Task: estimate the r2SCAN+rVV10 on rev-vdW-DF2 geometries result for an ordered monolayer of the phosphonic acid C12H27O3P (R-PO(OH)2 → RPO3H* + H*, R = dodecyl, H* on a surface anion) on clean rutile SnO2(110) slab (3.11 × 10¹⁴ molecules/cm², 2 per cell) (remark: this kind of calculation missed its lab check; sensitive to the slab's thickness; such changes were mostly too negative; a proton has passed between the heads, so the equation gives their average form).
Answer: WF shift vs. uncoated substrate (flat-band vacuum-level step) -1.39 eV